DFT results

Within PET-OMat-S (machine-learned potential), Al₂BN₂P (space group Imm2, No. 44) is found to have a lowest optical phonon at the zone centre (negative if imaginary) of 253.2 cm⁻¹, a mean lattice thermal conductivity at 300 K of 88.18 W/(m K) and a mean lattice thermal conductivity at 300 K with a single isotope of each element of 89.04 W/(m K).

ScGa₂AlN₄ (space group Pmm2, No. 25) was studied in DD-PBE0, where its calculated smallest direct gap equals 4.122 eV.

inverse perovskite Sc₃AlC was studied in r2SCAN, where its longitudinal speed of sound in a polycrystal equals 8.467 km/s, its transverse speed of sound in a polycrystal equals 5.350 km/s and its elastic Debye temperature equals 664.5 K.

TiSnPtS₆ (space group R3, No. 146) ((0001)-plane biaxial strain: +2.4%) was studied in SevenNet-0+D3(BJ) (machine-learned potential) (remark: doubtful: it relaxed to a cell whose proportions differ from the given one's by over 8%), where its volume equals 19.4 Å³ per atom.